crystal & case & method & remark & initial-state O 1s binding-energy shift (relative to its element's mean in the defect-free film) [eV] & initial-state O 1s binding-energy shift (relative to the same atom without the defect) [eV] \\
\hline
amorphous oxide of In and Ga in the atomic ratio 1:2 & O atom (bonded to 2 In and 2 Ga; 3.08 Å from the defect) at an O vacancy (charge 0; the missing O was bonded to 1 In and 2 Ga; nearest metals In at 1.7 Å, Ga at 1.8 Å, Ga at 2.8 Å, Ga at 3.1 Å and In at 3.3 Å) & r2SCAN & not checked against measurements; a learned potential made the glass; includes a lasting rearrangement of the glass; with the core hole its sign may differ & 0.21 & -0.20 \\
amorphous oxide of Ga and Zn in the atomic ratio 2:1 & O atom (bonded to 3 Ga; 2.84 Å from the defect) at an O vacancy holding one H (charge -1; as H on metal; the missing O was bonded to 2 Ga and 1 Zn; nearest metals Zn at 1.8 Å, Ga at 1.8 Å, Ga at 2.4 Å, Ga at 3.0 Å and Ga at 3.2 Å) & r2SCAN & not checked against measurements; a learned potential made the glass; it may ionize in a larger cell; metals trap two of the electrons; without the cell's charged background, about 0.2 eV higher per unit of positive charge; with the core hole its sign may differ & -0.03 & -0.46 \\